Calculated properties

HSE run on BaPdGa, (110)-oriented film, around 10 Å in thickness, indices relative to the ordered structure's axes, outermost Ba exchanged for La finished: work function Φ = 2.65 eV